monoclinic Ga2O3, calcium–zirconium complex (Ca(Ga)–Zr(Ga)), charge +1, spin 1/2, on the Ga site with 6 O at a mean 2.00 Å and the Ga site with 6 O at a mean 2.00 Å, about C1 symmetry, nucleus: Ga with 4 O at 1.80 to 1.91 Å, 1.91 Å from the atom with the most spin | HSE (remark: the isotropic part lacks core polarization) | ⁶⁹Ga principal hyperfine coupling constant (smallest in magnitude): -69.5 MHz | middle principal value of A(⁶⁹Ga) by magnitude: -74.0 MHz | ⁶⁹Ga A-tensor eigenvalue of largest magnitude: -76.0 MHz
GaN, silicon–nitrogen complex (Si(Ga)–N(i)), charge +1, spin 1/2, about Cs symmetry, nucleus: Ga with 4 N at 1.96 Å, 2.9 Å from the atom with the most spin | HSE (remark: the isotropic part lacks core polarization) | ⁶⁹Ga principal hyperfine coupling constant (smallest in magnitude): -9.27 MHz | middle principal value of A(⁶⁹Ga) by magnitude: -11.6 MHz | ⁶⁹Ga A-tensor eigenvalue of largest magnitude: -11.7 MHz